DFT results

1. tetragonal OsGa3(001) in P42/mnm, slab thickness = 13.5 Å: SevenNet-l3i5 (machine-learned potential) specific surface energy 0.97 J/m2
2. rhombohedral Mg2Pt3O8(0001) in R-3m, slab thickness = 4.8 Å: DFT-PBEsol specific surface energy 0.81 J/m2
3. trigonal Ni9Al2Ge(0001) in P-3m1, slab thickness = 12.2 Å: SevenNet-l3i5 (machine-learned potential) specific surface energy 1.90 J/m2
4. delta-tungsten mononitride(11-20) in P-6m2, slab thickness = 9.9 Å: DFT-PBEsol specific surface energy 2.05 J/m2
5. monoclinic LiSn(110) in P2/m, slab thickness = 10.8 Å: DFT (LDA) (remark: doubtful: it includes the strain energy of another functional's geometry) specific surface energy 0.57 J/m2
6. trigonal NbMoCN(11-20) in P3m1, slab thickness = 8.8 Å: SevenNet-0 (machine-learned potential) specific surface energy 1.56 J/m2
7. orthorhombic FePt2Ni(110) in Pmmm, slab thickness = 8.6 Å: DFT-PBEsol specific surface energy 2.02 J/m2
8. HfSnS4 in Imma, (110) surface, 7.7 Å film: PET-OMAD-S (machine-learned potential) specific surface energy 0.46 J/m2
9. hexagonal In2Bi(11-20) in P-6m2, slab thickness = 8.1 Å: DFT-PBE specific surface energy 0.32 J/m2
10. TiNiGe2 in Pmn21, (100) surface, 3.9 Å film: DFT-PBE (remark: doubtful: it includes the strain energy of another functional's geometry) specific surface energy 1.00 J/m2
11. CsCl-type TaW(110), slab thickness = 9.2 Å: DFT-PBE specific surface energy 2.83 J/m2
12. cadmoselite (cadmium selenide), (11-20) facet, slab thickness = 4.3 Å: DFT-r2SCAN specific surface energy 0.30 J/m2